Computed values

Q: What does r²SCAN+U give for TiInF₄ in Cmc2₁, #36?
A: The magnetic moment per atom is 0.00 μ_B/atom.

Q: What does r2SCAN give for HfCuCsS₃ in P2₁/m, #11?
A: The volumetric mass density is 5.27 g/cm^3, the energy relative to competing phases is 10 meV atom⁻¹ and the cohesive energy of the solid is 4.78 eV atom⁻¹.

Task: estimate the r²SCAN+U result for the (1-10) surface of Lu3CuO6 in P-1.
Answer: surface energy 1.02 J/m^2

Task: estimate the r2SCAN result for Cr₃Zr₂Si₅ in P6₃/mmc, #194.
Answer: volumetric mass density 4.95 g/cm^3, energy relative to competing phases 257 meV atom⁻¹, cohesive energy of the solid 4.80 eV atom⁻¹ and DOS(EF) 0.48 per eV per atom

Q: What does r2SCAN give for FePt2Cr2Te4 in P3m1?
A: The atomic volume is 24.8 A^3/atom.

Q: What does r²SCAN+rVV10 give for GeTe in R3̄m, #166?
A: The magnetic moment per atom is 0.00 μ_B/atom.

Q: What does r2SCAN give for BeLi₄SiO₂N₂ in Pmmn, #59?
A: The atomic volume is 9.8 A^3/atom.

Q: What does HSE06+D3 give for C₂NF₃ in R3m, #160?
A: The E_form is -0.90 eV atom⁻¹.

Task: estimate the r2SCAN result for Cu₃O₅B in P2₁/c, #14.
Answer: volumetric mass density 5.46 g/cm^3, energy relative to competing phases 25 meV atom⁻¹ and cohesive energy of the solid 4.78 eV atom⁻¹

Q: What does r2SCAN give for TaNbRu2 in I4/mmm?
A: The incompressibility is 260 GPa.

Q: What does r2SCAN give for Mg2ZrCr in P4/nmm?
A: The E_form is 0.06 eV atom⁻¹.

Q: What does r2SCAN give for a (201) slab of Sr-åkermanite (MgSr₂Si₂O₇) in P4̄2₁m, #113?
A: The surface energy is 1.21 J/m^2.

Task: estimate the r2SCAN result for Hf₇Si in C2/m, #12.
Answer: magnetic moment per atom 0.00 μ_B/atom

Task: estimate the r2SCAN result for a (112̄0) slab of LiAsF₆ in R3̄, #148.
Answer: surface energy 0.24 J/m^2

Q: What does HSE06 give for V₃Al₃Si₂B₂O₁₆ in P1, #1?
A: The atomic volume is 8.6 A^3/atom.

Task: estimate the r²SCAN+rVV10 result for AlInCuTe₄ in P2₁/m, #11.
Answer: E_form -0.35 eV atom⁻¹

Q: What does r2SCAN give for FeCoSr₄N₄ in P4/mmm, #123?
A: The theoretical band-gap energy is 0.00 eV.

Q: What does r²SCAN+rVV10 give for FeBSe3 in P-3m1?
A: The E_form is -0.13 eV atom⁻¹.

Task: estimate the r2SCAN result for LiAsN2 in I-42d.
Answer: atomic volume 10.8 A^3/atom

Task: estimate the r2SCAN result for Al₂ZnSiN₄ in Pmn2₁, #31.
Answer: theoretical band-gap energy 4.31 eV

Task: estimate the r2SCAN result for AlCo₅ in P6̄2m, #189.
Answer: maximum magnetic moment on an individual atom 1.85 μ_B, saturation magnetisation μ_0M_s 1.48 T, modulus of the electron spin polarization P(EF) 47 % and magnetic energy difference ΔE = E_other − EFM (lowest-energy other order) 103 meV per magnetic atom

Q: What does r²SCAN+rVV10 give for VNb₂Se₈S in P2₁/m, #11?
A: The maximum magnetic moment on an individual atom is 1.03 μ_B, the saturation magnetisation μ_0M_s is 0.00 T, the modulus of the electron spin polarization P(EF) is 0.00 % and the magnetic energy difference ΔE = E_other − EFM (lowest-energy other order) is -13 meV per magnetic atom.

Q: What does revTPSS give for NiTaB in Pnma, #62?
A: The volumetric mass density is 12.94 g/cm^3 and the DOS(EF) is 0.09 per eV per atom.

Task: estimate the r²SCAN+rVV10 result for Rh₂Mn₂MgP₄ in Cmcm, #63.
Answer: magnetic moment per atom 0.00 μ_B/atom

Task: estimate the r²SCAN+rVV10 result for CoAg₂Ge₂Te₅ in Pca2₁, #29 (remark: the magnetic order is undecided).
Answer: maximum magnetic moment on an individual atom 1.19 μ_B, saturation magnetisation μ_0M_s 0.05 T, modulus of the electron spin polarization P(EF) 48 % and magnetic energy difference ΔE = E_other − EFM (lowest-energy other order) 0.0 meV per magnetic atom

Task: estimate the r2SCAN result for a (010) slab of Ga₇Fe₁₀Nb₃ in Immm, #71.
Answer: surface energy 1.58 J/m^2

Q: What does r2SCAN give for GaCuSrP₂ in Imma, #74?
A: The magnetic moment per atom is 0.00 μ_B/atom.

Q: What does r2SCAN give for Al₈CuPdFe₆ in P4/mmm, #123?
A: The shear modulus is 70 GPa and the Young's modulus is 177 GPa.

Q: What does r2SCAN give for BaAg₆K₄F₂₄ in I4, #79?
A: The theoretical band-gap energy is 0.11 eV.

Q: What does DD-RSH-CAM give for MgS in I4/mcm, #140?
A: The theoretical band-gap energy is 5.02 eV.

Task: estimate the r²SCAN+rVV10 result for Gd2PdAuSe5 in P21/m.
Answer: volumetric mass density 8.32 g/cm^3, energy relative to competing phases 74 meV atom⁻¹, cohesive energy of the solid 4.61 eV atom⁻¹ and DOS(EF) 0.18 per eV per atom

Task: estimate the r2SCAN result for PdB in P-3.
Answer: volumetric mass density 8.59 g/cm^3, energy relative to competing phases 184 meV atom⁻¹, cohesive energy of the solid 5.17 eV atom⁻¹ and DOS(EF) 0.23 per eV per atom